Computed values

According to DFT-r2SCAN, MnZn5 (Cm) has a largest spin moment within a sphere of 3.66 μB. At the DFT-r2SCAN level, BaZrF6 (R-3) shows an electron effective mass of 5.30 electron masses. According to DFT-r2SCAN, Ca2Au9Ga3 (C222) has a mean interband ε2 from 800 to 2500 nm of 62. According to DFT-r2SCAN, ScPd9Te2 (P4/mmm) has a mean Bader charge (Sc) of 1.67 e, a mean Bader charge (Pd) of -0.25 e and a mean Bader charge (Te) of 0.29 e. At the DFT-HSE06 level, SrAuBi (P6_3mc) shows a computed band gap with spin-orbit coupling of 0.00 eV. According to DFT-r2SCAN, CaIr3Si2 (Imma) has an interband ε2 (0.5 eV) of 40, an interband ε2 (0.75 eV) of 25, an interband ε2 (1 eV) of 33, an interband ε2 (1.25 eV) of 22, an interband ε2 (1.5 eV) of 17 and an interband ε2 (2 eV) of 10. According to DFT-r2SCAN, Ni3As2 (Ibam) has an interband ε2 (0.5 eV) of 58, an interband ε2 (0.75 eV) of 48, an interband ε2 (1 eV) of 49, an interband ε2 (1.25 eV) of 38, an interband ε2 (1.5 eV) of 33 and an interband ε2 (2 eV) of 23. At the r2SCAN+U level, SrCoO3 (C2/c) shows an electron mass (at 14° from c) of 9.8 m_e, an electron mass (along b) of 26 m_e and an electron mass (at 14° from the normal to the bc plane) of 29 m_e. According to r2SCAN+U, TlBa2CuHgO5 (I4mm) has an electrons per atom (filled shells, Cu 3d) of 9.2, a band centre from the Fermi level (filled shells, Cu 3d) of -4.00 eV, an electrons per atom (filled shells, Hg 5d) of 9.6, a band centre from the Fermi level (filled shells, Hg 5d) of -7.30 eV, an electrons per atom (filled shells, O 2p) of 5.2 and a band centre from the Fermi level (filled shells, O 2p) of -2.35 eV. According to DFT-r2SCAN, ScCuZn3 (P2_1/m) has an electrons per atom (filled shells, Sc 3d) of 2.2, a band centre from the Fermi level (filled shells, Sc 3d) of -1.75 eV, an electrons per atom (filled shells, Cu 3d) of 9.8, a band centre from the Fermi level (filled shells, Cu 3d) of -3.20 eV, an electrons per atom (filled shells, Zn 3d) of 10 and a band centre from the Fermi level (filled shells, Zn 3d) of -7.61 eV. According to r2SCAN+rVV10, InPTe4 (P-42c) has a hole mass (in the ab plane) of 1.6 m_e and a hole mass (along c) of 0.92 m_e. At the r2SCAN+U level, Sr2TaVO6 (I4/m) shows a distance to the next valence band of its spin of 0.00 eV. According to DFT-r2SCAN, Ca2NiSn8 (P4/mmm) has an electrons per atom (filled shells, Ni 3d) of 8.9, a band centre from the Fermi level (filled shells, Ni 3d) of -2.11 eV, an electrons per atom (filled shells, Sn 5s) of 1.6, a band centre from the Fermi level (filled shells, Sn 5s) of -7.08 eV, an electrons per atom (filled shells, Sn 5p) of 2.7 and a band centre from the Fermi level (filled shells, Sn 5p) of -3.22 eV. According to DFT-r2SCAN, Zr4NbAl3 (P4/mmm) has a states at the Fermi level of 0.39 per eV per atom. According to DFT-r2SCAN, Np2MnIr3 (R-3m) has a magnetic moment of 0.69 μB per atom. According to DFT-r2SCAN, NaOsO4 (I41/a) has a Neel temperature of 65 K, a mean field temperature of 102 K, a Curie Weiss temperature of -101 K, a magnon bandwidth of 71 meV, a fastest magnon speed of 32 km/s and a slowest magnon speed of 17 km/s. At the DFT-r2SCAN level, Pd5Sn2 (Ibam) shows a volume of 16.8 Å³ per atom. At the r2SCAN shifted to the HSE06 gap level, Ba3WO6 (P21/c) shows an onset of direct absorption at 1 per μm of 4.69 eV, a computed onset above band gap of 0.42 eV, an onset of direct absorption at 10 per μm of 5.03 eV, a direct absorption at 589 nm of 0.00 per μm and an efficiency of an ideal solar cell 0.5 μm thick by direct absorption of 0.0 %. At the r2SCAN+rVV10 shifted to the HSE06 gap level, ordered SnSe0.5S1.5 (Pmn2_1) shows a refractive index at long wavelengths of 2.73, an electronic permittivity of 7.46, a refractive index at 589 nm of 3.02, a birefringence at long wavelengths of 0.122, a birefringence at 589 nm of 0.133 and an onset of direct absorption at 1 per μm of 2.25 eV. At the DFT-r2SCAN level, CeGdAs (I4/mmm) shows a magnetisation of 1.08 T and a spin polarisation at Fermi level of -31 %. According to DFT-r2SCAN, ordered Mg0.75Hg0.25S (Pmn2_1) has a mean Bader basin volume (Mg) of 6.4 Å³, a mean Bader basin volume (Hg) of 25.0 Å³ and a mean Bader basin volume (S) of 35.9 Å³. At the DFT-r2SCAN level, Co2RuInC (P4/mmm) shows a formation energy of 0.06 eV per atom. At the r2SCAN+rVV10 level, C20H24Cl4N2O4Pd (P-1) shows a nearest neighbours (H–O) of 0.98 Å, a nearest neighbours (N–H) of 1.03 Å, a nearest neighbours (H–C) of 1.08 Å, a nearest neighbours (C–O) of 1.33 Å, a nearest neighbours (N–C) of 1.33 Å and a nearest neighbours (C–C) of 1.37 Å. According to DFT-r2SCAN, TiNb2C2 (C2/c) has a wavelength (dip in reflectance) of 450 nm and a reflectance (dip in reflectance) of 42 %.